DFT results

[r²SCAN] solongoite Ca₂[B₃O₄(OH)₄]Cl: hole effective mass along a direction 27° from [101] = 6.6 mₑ, m_h* along b = 11 mₑ, hole effective mass along [101̄] = 19 mₑ